{"compound": "Ge in place of one Si atom 1.9 Å below the Co/Si-terminated CoSi2(110) surface", "method": "rev-vdW-DF2", "remark": "this method missed its lab check on pure metals", "E_sub (Ge replacing Si, solid Ge and Si as references) [eV]": 0.69, "energy of segregation from the corresponding site 3.8 Å deep to this site (negative if favorable) [eV]": 0.00}
{"compound": "Ti_Pd defect 4.5 Å below the Pd(111) surface", "method": "BEEF-vdW on rescaled rev-vdW-DF2 geometries", "remark": "the same calculation in rev-vdW-DF2 missed its lab check on pure metals", "E_sub (Ti replacing Pd, solid Ti and Pd as references) [eV]": -3.16}
{"compound": "W_Ti in a-Ti47N33O20", "system": "mean over sites", "method": "RPBE on r²SCAN geometries", "remark": "not checked against measurements; a learned potential made the glass", "substitution energy with bulk W and bulk Ti as reference states [eV]": 2.76}
{"compound": "Hf substituting for one Si atom at a depth of 4.1 Å in Si-terminated NbSi2(10-12)", "method": "r²SCAN+rVV10 on rescaled rev-vdW-DF2 geometries", "remark": "the same calculation in rev-vdW-DF2 missed its lab check on pure metals", "E_sub (Hf replacing Si, solid Hf and Si as references) [eV]": 1.48}
{"compound": "Al substituting for one Si atom at a depth of 5.4 Å in Sc-terminated ScSi(010)", "system": "axes c < a < b", "method": "rev-vdW-DF2", "remark": "this method missed its lab check on pure metals; run without spin, though it may be magnetic", "E_sub (Al replacing Si, solid Al and Si as references) [eV]": 0.91}
{"compound": "one B dopant at a first-layer Cu lattice site of the Cu(110) slab", "method": "rev-vdW-DF2", "remark": "this method missed its lab check on pure metals", "substitution energy of B for Cu (B referenced to gas-phase BH3 minus 3/2 H2, Cu to solid Cu) [eV]": -0.01}
{"compound": "one silicon atom incorporated on the aluminum sublattice of IrAl at 4.4 Å below the Al/Ir-terminated (110) face", "method": "rev-vdW-DF2", "remark": "this method missed its lab check on pure metals", "E_sub (Si replacing Al, solid Si and Al as references) [eV]": 0.98}
{"compound": "one C atom replacing one Si atom 0.6 Å under the Si-terminated (111) face of TiSi2 in the C54 structure", "system": "axes a < b < c", "method": "r²SCAN+rVV10 on rescaled rev-vdW-DF2 geometries", "remark": "the same calculation in rev-vdW-DF2 missed its lab check on pure metals; the clean surface is partly reconstructed; a host atom moved far off its site", "C-on-Si formation energy E_form (chemical potentials: gas-phase CH4 − 2 H2 for C, elemental solid for Si) [eV]": 2.50, "energy of segregation from the corresponding site 4.4 Å deep to this site (negative if favorable) [eV]": -1.52}
{"compound": "Br in place of one Si atom 3.0 Å below the Si-terminated NiSi2(111) surface", "method": "r²SCAN+rVV10 on rescaled rev-vdW-DF2 geometries", "remark": "the same calculation in rev-vdW-DF2 missed its lab check on pure metals", "substitution energy of Br for Si (Br referenced to gas-phase HBr minus ½ H2, Si to solid Si) [eV]": 3.78, "energy of segregation from the corresponding site 4.6 Å deep to this site (negative if favorable) [eV]": -0.15}
{"compound": "magnesium replacing one aluminum atom in the outermost layer of the (110) surface of RhAl terminated by aluminum and rhodium", "method": "BEEF-vdW on rescaled rev-vdW-DF2 geometries", "remark": "the same calculation in rev-vdW-DF2 missed its lab check on pure metals", "E_sub (Mg replacing Al, solid Mg and Al as references) [eV]": 0.43, "energy of segregation from the corresponding site 4.3 Å deep to this site (negative if favorable) [eV]": -0.31}
{"compound": "Ge substituting for one Ta atom at a depth of 3.3 Å in Si-terminated TaSi2(10-12)", "method": "r²SCAN+rVV10 on rescaled rev-vdW-DF2 geometries", "remark": "the same calculation in rev-vdW-DF2 missed its lab check on pure metals; metastable, as a structure with a displaced host atom lies lower", "E_sub (Ge replacing Ta, solid Ge and Ta as references) [eV]": 4.39, "energy of segregation from the corresponding site 4.2 Å deep to this site (negative if favorable) [eV]": -0.41}
{"compound": "Ga_Ni defect 2.1 Å beneath the Al/Ni-terminated (110) surface of NiAl", "method": "r²SCAN+rVV10 on rescaled rev-vdW-DF2 geometries", "remark": "the same calculation in rev-vdW-DF2 missed its lab check on pure metals", "E_sub (Ga from GaH3(g) − 3/2 H2(g), Ni to FM bulk Ni) [eV]": -0.07, "energy of segregation from the corresponding site 4.2 Å deep to this site (negative if favorable) [eV]": -0.43}